Computed values

With r²SCAN+rVV10, we obtain for C40H28CuN2O6 (P-1) a theoretical band gap of 1.40 eV. With r²SCAN, we obtain for tetragonal Bi$_3$Ni$_{18}$AsS$_{16}$ (#139) a bulk modulus of 127 GPa. With r²SCAN, we obtain for tetragonal LaSc$_8$ (#139) a states at the Fermi level per eV per atom of its element (La 5d) of 1.17, a states at the Fermi level per eV per atom of its element (La 4f) of 0.12 and a states at the Fermi level per eV per atom of its element (Sc 3d) of 0.98. Calculations on monoclinic Rb$_2$(O$_2$)F$_2$ (#14) with r²SCAN shifted to the HSE06 gap yield a refractive index at long wavelengths of 1.38, an electronic permittivity of 1.92, a refractive index at 589 nm of 1.39, a birefringence at long wavelengths of 0.075, a birefringence at 589 nm of 0.078 and a Abbe number of 60. With r²SCAN+rVV10, we obtain for Ra3Sb2S8 (P-3m1) a mean Bader charge (Ra) of 1.59 e, a mean Bader charge (Sb) of 1.65 e and a mean Bader charge (S) of -1.01 e. Calculations on monoclinic ZrP$_2$O$_7$ (zirconium diphosphate) (#14) with r²SCAN yield a mean Bader charge (Zr) of 2.85 e, a mean Bader charge (P) of 3.92 e and a mean Bader charge (O) of -1.53 e. Calculations on orthorhombic La$_2$GeNbN$_5$ (#36) with r²SCAN+SOC yield a valence spin splitting of 8 meV and a conduction spin splitting of 0.00 meV. Calculations on LaPt3Si2 (C2/m) with r²SCAN yield an electrons per atom (filled shells, Si 3p) of 2.8 and a band centre from the Fermi level (filled shells, Si 3p) of -4.46 eV. With r²SCAN, we obtain for hexagonal La$_2$Mn$_{12}$P$_7$ (#174) an electrons per atom (filled shells, P 3p) of 4.0 and a band centre from the Fermi level (filled shells, P 3p) of -4.59 eV. Calculations on tetragonal RbKGa$_3$ (#139) with r²SCAN yield a mean Bader charge (Rb) of 0.70 e, a mean Bader charge (K) of 0.73 e and a mean Bader charge (Ga) of -0.48 e. With r²SCAN, we obtain for trigonal Sr$_2$PtZn$_6$ (#164) a states at the Fermi level per eV per atom of its element (Sr 4d) of 0.61, a states at the Fermi level per eV per atom of its element (Pt 5d) of 0.18 and a states at the Fermi level per eV per atom of its element (Zn 3d) of 0.007. With r²SCAN, we obtain for L12 TiCo$_3$ (#221) an interband ε2 (0.5 eV) of 8.7, an interband ε2 (0.75 eV) of 29, an interband ε2 (1 eV) of 29, an interband ε2 (1.25 eV) of 26, an interband ε2 (1.5 eV) of 35 and an interband ε2 (2 eV) of 45. Calculations on orthorhombic Cu$_3$O$_4$ (#72) with r²SCAN yield a states at the Fermi level of 0.32 per eV per atom. With r²SCAN, we obtain for cubic Y$_4$MgNi (#216) a nearest neighbours (Y–Ni) of 2.80 Å, a nearest neighbours (Mg–Mg) of 3.05 Å and a nearest neighbours (Y–Mg) of 3.33 Å. With r²SCAN, we obtain for HfTi2NiIr2Al3 (Amm2) a unscreened plasma energy of free electrons of 1.47 eV, a least unscreened plasma energy over polarisations of 0.68 eV, a lowest plasmon of 17.47 eV, a sunlight absorbed by an opaque piece of 43 %, a daylight through a 10 nm film of 20 % and a width of hyperbolic range of 0.00 eV. Calculations on monoclinic Cs$_2$TmNpSe$_4$ (#10) with r²SCAN+rVV10 yield a site moments without 4f moments (Np) of 3.73 μB. Calculations on hexagonal Mg$_3$RuPd$_2$Ga$_3$ (#189) with r²SCAN yield an absorption of a small sphere in water (400 to 700 nm) of 19 μm²/μm³ and an absorption of a small sphere in water (700 to 1350 nm) of 4.5 μm²/μm³. Calculations on tetragonal CaMgRu$_2$Ge$_2$ (#99) with r²SCAN yield a resistivity times mean free path along worst axis of 128 ×10⁻¹⁶ Ω m². Calculations on monoclinic V$_3$OF$_5$ (#12) with r²SCAN+U yield an elastic constant (C44) of 30.4 GPa, an elastic constant (C55) of 74.8 GPa, an elastic constant (C66) of 29.1 GPa, an elastic constant (C15) of -16.0 GPa, an elastic constant (C25) of 42.5 GPa and an elastic constant (C35) of -8.1 GPa. Calculations on rhombohedral La$_2$CuFeO$_6$ (#148) with r²SCAN+U yield a mean Bader basin volume (La) of 17.4 Å³, a mean Bader basin volume (Cu) of 7.5 Å³, a mean Bader basin volume (Fe) of 6.9 Å³ and a mean Bader basin volume (O) of 11.5 Å³. Calculations on orthorhombic HfZr$_2$Ni$_4$Ge$_4$ (#71) with r²SCAN yield an electrons per atom (filled shells, Ge 4s) of 1.3, a band centre from the Fermi level (filled shells, Ge 4s) of -9.74 eV, an electrons per atom (filled shells, Ge 4p) of 3.2 and a band centre from the Fermi level (filled shells, Ge 4p) of -3.87 eV. With r²SCAN, we obtain for orthorhombic MgCr$_2$B$_6$ (#71) a states at the Fermi level of 0.37 per eV per atom. Calculations on BaSrMnS3 (Pnma) with r²SCAN yield a mean spins with what they induce (Mn) of 4.9 μB. With HSE06, we obtain for CsTlRuF6 (Imm2) a theoretical band gap of 2.53 eV.